Simulation summary

- Mg₂AuInS₄ (I-42m, No. 121): r2SCAN no 2.394, index of refraction for c-polarized light 2.288